* ZnIn2SnO6 (R3, rhombohedral): AM05 me* 0.17 m_e
* BaOsF6 (R-3, rhombohedral): HISS (remark: doubtful) me* 6.69 m_e
* C3H20N4Te10 (Fmm2, orthorhombic): LDA me* 0.96 m_e
* Li2CdGeS3Se (Cm, monoclinic): PBEsol+D3(BJ) me* 0.22 m_e
* C3H6N8O6 (P-1, triclinic), P = 2 GPa: r2SCAN+D3(BJ) (remark: doubtful) me* 5.84 m_e
* La2NTeF (C2/m): PBEsol (remark: doubtful) me* 1.01 m_e
* AlGaO3 (C2/c, monoclinic), ε_biax = +0.8% in the (001) plane: PBEsol me* 0.32 m_e
* Mo4SSe3Te4 (Cm), +2.4% shear strain between [010] and [100]: rev-vdW-DF2 me* 0.59 m_e
* ordered Hf0.5Zr0.5SiO4 (Pm, monoclinic): MS2 (remark: doubtful) me* 1.90 m_e
* LaSc3O6 (Imm2, orthorhombic): SCAN me* 2.12 m_e
* C2H4N2O2 (P2_1/c, monoclinic), P = 6 GPa: HLE17 me* 1.58 m_e
* C2H3AgClN (P2_1/m, monoclinic), P = 3 GPa: rev-vdW-DF2 me* 1.58 m_e
* C12H14N4O6Zn (P-1, triclinic), P = 0.5 GPa: LDA me* 1.75 m_e
* Y3ScIn4O12 (Pm): PBEsol me* 0.39 m_e
* Bi4SSeTe4 (R3m): r2SCAN+rVV10 me* 0.22 m_e
* CdPbMg2O4 (Pmm2, orthorhombic): rev-vdW-DF2 me* 0.51 m_e
* C10H10Br4N2Zn (P2_1/c, monoclinic), fixed C10H10Cl4N2Zn cell: r2SCAN+D3(BJ) me* 3.35 m_e
* C2Cl3N (Cmc2_1, orthorhombic), P = 3 GPa: mBEEF me* 1.28 m_e
* Tl6Fe2O5 (Cm, monoclinic), fixed K6Fe2O5 cell: r2SCAN (remark: doubtful: the gap is so narrow that the bands may be inverted) me* 0.41 m_e
* Ca3MgMo4O16 (C2): r2SCAN (remark: doubtful) me* 5.03 m_e
* Mg2Ga2O5 (P6_3/mmc, hexagonal): SCAN me* 0.28 m_e
* ordered Hg0.5Zn0.5S0.5Se0.5 (P6_3mc, hexagonal): BEEF-vdW (remark: doubtful: the gap is so narrow that the bands may be inverted) me* 0.03 m_e
* LaLuO3 (P3m1, trigonal), +1.6% biaxial strain in (11-20), no Poisson relaxation: PBEsol me* 1.05 m_e
* orthorhombic BaSi2: PBEsol me* 0.33 m_e
* ScAl3S4F4 (P3m1, trigonal): GAM me* 1.31 m_e
* MnZnF4 (Pnc2, orthorhombic): PBEsol+U (remark: not the ground state) me* 0.46 m_e
* C4H3F2N (Pbca), at 3 GPa: rVV10 me* 0.66 m_e
* Ag2S (Cmcm, orthorhombic): PBEsol me* 0.25 m_e; vs measured: Ag2S (β): electron mass 0.23 m_e
* C7H8S (P2_1, monoclinic), ε_biax = +3.6% in the (010) plane: HSE06+D3(BJ) me* 1.27 m_e
* ordered Ca2Mg0.5Cd0.5PAs (Cm, monoclinic), ε_biax = -0.5% in the (001) plane: PBEsol me* 0.36 m_e
* MgCu2SiSSe3 (Cm, monoclinic), ε_biax = +0.8% in the (001) plane: SCAN+rVV10 me* 0.18 m_e
* Be2CuAlTe4 (I-42m): r2SCAN me* 0.41 m_e